When AlWNb [Imma] is calculated with r²SCAN+rVV10, the electronic density of states near the Fermi level (within about 0.2 eV) is 0.613 states/eV per atom. When GaAuTe$_{2}$ [P1] is calculated with HSE06+D3(BJ), the electronic density of states near the Fermi level (within about 0.2 eV) is 0.019 states/eV per atom. When PbSiGe$_{2}$ [Pmm2] is calculated with HSE06 hybrid DFT, the electronic density of states near the Fermi level (within about 0.2 eV) is 0.021 states/eV per atom, the Voigt–Reuss–Hill shear modulus is 40.61 GPa, the Hill-averaged Young's modulus is 99.15 GPa, the Poisson's ratio (Voigt–Reuss–Hill average) is 0.221, the longitudinal wave speed c$_{L}$ in a polycrystal is 4.325 km/s and the polycrystalline shear wave velocity is 2.588 km/s. We ran HSE06 hybrid DFT on Ga$_{3}$Y$_{4}$In [P4/mmm] and found that its electronic density of states near the Fermi level (within about 0.2 eV) is 0.402 states/eV per atom. When Pb$_{3}$SnC$_{2}$Ge$_{2}$ [Pmm2] (+1.6% biaxial strain in the (001) plane) is calculated with r²SCAN+SOC, the electronic density of states near the Fermi level (within about 0.2 eV) is 0.235 states/eV per atom, the E(ε) − E(0) is 3.426 meV atom⁻¹ and the ⟨σ$_{∥}$⟩ (tension positive) is 1.343 GPa. We ran r2SCAN meta-GGA on Nb$_{2}$B$_{3}$ [Imm2] (on the lattice of W2B3) and found that its electronic density of states near the Fermi level (within about 0.2 eV) is 0.406 states/eV per atom, its Drude plasma energy ħω_p averaged over directions is 4.660 eV and its orientationally averaged ρλ figure of merit is 10.14 10⁻¹⁶ Ω m². When PtIrW$_{2}$ [Pmmm] is calculated with TM, the electronic density of states near the Fermi level (within about 0.2 eV) is 0.559 states/eV per atom and the average band velocity magnitude at E$_{F}$ is 4.780 10⁵ m/s. We ran rVV10 on SnTe$_{2}$ [I4/mmm] and found that its electronic density of states near the Fermi level (within about 0.2 eV) is 0.622 states/eV per atom.